Calculated properties

We ran PBE0-D3(BJ) on the gas-phase reaction Hf(NMe2)4(py) → Hf(NMe2)4 + pyridine (py: pyridine) (remark: not checked against measurements) and found that its bond dissociation enthalpy (BDE) at 298 K is 55.9 kJ mol⁻¹ and its reaction entropy ΔSr (298 K, 1 bar) is 188 J/(mol K).

We ran DFT-r2SCAN on Zn at the coincidence interface of Cu(111) with Ru(0001) (one solute atom per 0.72 nm², matched at 13:12 surface cells, rotated by 16.1°, Ru strained by -2.7% and -2.7%) (remark: not checked against measurements; an idealized interface, with no sites tried inside the Ru; the conductor would break within itself first) and found that its energy of segregation to the free ruthenium fracture surface from substitutional solution in bulk copper (negative when exothermic) is 0.15 eV.